Computed values

r2SCAN+rVV10 gives Fr₃KPo₂ (space group P4̄m2) a ⟨V_Bader⟩(Fr) of 49.6 Å^3, a ⟨V_Bader⟩(K) of 28.1 Å^3 and a ⟨V_Bader⟩(Po) of 73.6 Å^3.

r2SCAN meta-GGA predicts that Cs₂KAlH₆ (space group Fm3̄m) has an E_g (r2SCAN, no SOC) of 3.50 eV.

r2SCAN meta-GGA predicts that Ta₇V₆ (space group R3̄m) has an electronic density of states at the Fermi level N(E_F) of 1.09 per eV per atom.

r2SCAN+rVV10 predicts that Cs₂CuPuBr₆ (space group C2/m) has a calculated E_g (direct) of 1.03 eV and a calculated electronic band gap E_g with SOC included of 0.85 eV.

r2SCAN meta-GGA gives Sc2PO (space group R-3m) a ρ × λ (worst axis) of 15.3 ×10⁻¹⁶ Ω m².

r2SCAN meta-GGA predicts that alpha′H-Ca2SiO4 (space group Pnma) has an effective mass of holes in the a direction of 2.1 m_0, a hole effective mass along [010] of 2.3 m_0 and a m_h* along c of 27 m_0.

r2SCAN+rVV10 gives C22H24N4NiO8 (space group P-1) a shear modulus G of 8.6 GPa, a Young's modulus (Y) of 22.8 GPa, a Poisson ratio (ν) of 0.33, a theoretical density of 1.63 g/cc, an inverse volume compressibility of 17.7 GPa and a universal anisotropy index A^U of 7.5.

r2SCAN meta-GGA predicts that RbLiZn₂O₃ (space group P4₂/mnm) has an elastic stiffness C11 of 123 GPa, an elastic stiffness C12 of 63.2 GPa, an elastic stiffness C13 of 53.7 GPa, an elastic stiffness C33 of 156 GPa, an elastic stiffness C44 of 37.2 GPa and an elastic stiffness C66 of 39.1 GPa.

r2SCAN meta-GGA predicts that Mn₂GaB₂ (space group Cmmm) has a volume of 10 Å^3/atom.

r2SCAN shifted to the HSE06 gap gives ZnIn₂GeO₆ (space group R3) a n_∞ of 1.98, an optical permittivity ε_opt of 3.92, a real part of the complex refractive index at 589 nm of 2.02, a birefringence in the long-wavelength limit of 0.044, a birefringence Δn at 589 nm of 0.045 and an Abbe number of 30.

r2SCAN meta-GGA predicts that Ta₄Nb₄Pd (space group I4/mmm) has an absorptive part of the interband relative permittivity at 3 eV of 16 and an absorptive part of the interband relative permittivity at 5 eV of 16.

r2SCAN+rVV10 gives C₁₆H₂₀INO₂ (space group P1̄) a ⟨V_Bader⟩(C) of 10.1 Å^3, a ⟨V_Bader⟩(H) of 5.9 Å^3, a ⟨V_Bader⟩(O) of 17.1 Å^3, a ⟨V_Bader⟩(N) of 10.8 Å^3 and a ⟨V_Bader⟩(I) of 53.8 Å^3.

r2SCAN+U predicts that Ni2PdTiO6 (space group R3) has a convex hull distance ΔE_hull of 53 meV atom⁻¹ and a theoretical density of 6.01 g/cc.

r2SCAN+U+rVV10 predicts that Mn₂AuBr₈ (space group C2/m) has a N(E_F) including spin-orbit coupling of 0.22 per eV per atom.

r2SCAN+rVV10 predicts that RbBaCuCl₄ (space group P2₁/m) has a per-atom electron population of the occupied Cl(3p) states of 5.7 and a VBM-referenced center of mass of the occupied Cl 3p partial DOS of -3.63 eV.

r2SCAN meta-GGA predicts that YNiIr₂B₂ (space group Cmmm) has a per-atom electron population of the occupied Y(4d) states of 2.1, an Y 4d-band center vs. E_F (occupied states) of -3.52 eV, a per-atom electron population of the occupied Ni(3d) states of 8.7, a Ni 3d-band center vs. E_F (occupied states) of -2.77 eV, a per-atom electron population of the occupied Ir(5d) states of 7.9 and an Ir 5d-band center vs. E_F (occupied states) of -3.87 eV.